Calculated properties

crystal & space group & case & functional & result \\
\hline
HgLi4GeO4 & #12 & at 6 GPa & DFT (PBEsol) & longest Hg–neighbour distance in the first coordination sphere 1.993 angstrom; relative change in volume ΔV/V0 -7.014 % \\
Pb8HgAu & #21 & +1.5% biaxial strain in the (010) plane & DFT (PBE) & longest Hg–neighbour distance in the first coordination sphere 3.232 angstrom; (010) out-of-plane strain -1.462 % \\
ZnHg2PbTe4 & #25 & - & DFT (PBEsol) & longest Hg–neighbour distance in the first coordination sphere 2.934 angstrom \\
Zn3HgCdTe5 & #8 & +1% uniaxial strain along [001] & DFT (PBEsol) & longest Hg–neighbour distance in the first coordination sphere 2.812 angstrom; avg. transverse strain εT -0.378 % \\
Hg2CdMgTe4 & #25 & +1.5% uniaxial strain along [001] & DFT (r2SCAN) & longest Hg–neighbour distance in the first coordination sphere 2.857 angstrom; avg. transverse strain εT -0.592 % \\
HgZn3Te4 & Amm2 & - & DFT (PBEsol) & longest Hg–neighbour distance in the first coordination sphere 2.776 angstrom \\
β-mercurous molybdate & - & +0.8% uniaxial strain along [001] & r2SCAN+D3(BJ) & longest Hg–neighbour distance in the first coordination sphere 2.213 angstrom; avg. transverse strain εT -0.306 % \\
Zn2HgCdS4 & #8 & at 1.5 GPa & DFT (r2SCAN) & longest Hg–neighbour distance in the first coordination sphere 2.534 angstrom; relative change in volume ΔV/V0 -2.155 % \\